Q: What does HSE give for VWO5 (space group C2/c)?
A: The density of states within about 0.4 eV of the Fermi level is 0.314 states/eV per atom.

Q: What does WC give for trigonal In₃Sr₉O₂ (space group P3̄)?
A: The density of states within about 0.4 eV of the Fermi level is 0.803 states/eV per atom.

Q: What does N12 give for monoclinic Sn₂PtLa (space group P2₁/m)?
A: The density of states within about 0.4 eV of the Fermi level is 0.448 states/eV per atom.

Q: What does HSE give for tetragonal Al₅Ir (space group I4/mcm)?
A: The density of states within about 0.4 eV of the Fermi level is 0.227 states/eV per atom.